Calculations on Ir5PdY6 (No. 71) with r2SCAN yield an average Bader volume of Y of 13.9 Å3, an average Bader volume of Ir of 26.9 Å3 and an average Bader volume of Pd of 23.4 Å3.